{"formula": "Cs4ScPu3S8 (cesium scandium plutonium sulfide)", "sg": "R-3m, #166", "xc": "r²SCAN+rVV10 shifted to the HSE06 gap", "ordinary-ray index of refraction at a wavelength of 589 nm": 2.78, "refractive index n_c at 589 nm": 2.26}